Sr2MnTaO6 [C2/m]
functional: r2SCAN+U
ΔE to next VB (same spin): 1.45 eV